Calculated properties

r2SCAN gives GdZnGa (P63/mmc) a bulk modulus B of 77 GPa.
r²SCAN+rVV10 gives triclinic C12H12CoN10O10S2 (P-1) a bulk modulus B of 18 GPa.
r2SCAN gives cubic Mo2Ru6B (Fm-3m) a bulk modulus B of 304 GPa.
r2SCAN predicts that monoclinic Y2MnCoSi2C (Cm) has a bulk modulus B of 114 GPa.
r2SCAN gives orthorhombic Ba3AgAu2 (Cmmm) a bulk modulus B of 33 GPa.
r²SCAN+U gives monoclinic LaMgCrSnO6 (Pc) a bulk modulus B of 180 GPa.
r2SCAN gives rhombohedral Ti4Co3Pd (R-3m) a bulk modulus B of 157 GPa.
r2SCAN predicts that MnP-type PdGe (Pnma) has a bulk modulus B of 137 GPa.
r2SCAN predicts that tetragonal Hf4CoAg (P4/mmm) has a bulk modulus B of 125 GPa.
r2SCAN predicts that tetragonal Ta5RuRh4 (P4/mmm) has a bulk modulus B of 257 GPa.
r2SCAN predicts that hexagonal LaPdHg (P-62m) has a bulk modulus B of 82 GPa.
r2SCAN gives hexagonal Mn3Sn2Ge (P6/mmm) a bulk modulus B of 95 GPa.
r2SCAN predicts that Y2PdPt3In2 (P3m1) has a bulk modulus B of 127 GPa.
r2SCAN predicts that tetragonal Mg2Co5SiB2 (P4/mbm) has a bulk modulus B of 209 GPa.
r2SCAN predicts that monoclinic Ag2BiScSe4 (P2/m) has a bulk modulus B of 64 GPa.
r2SCAN gives orthorhombic Sc2Ni2Cu (Immm) a bulk modulus B of 122 GPa.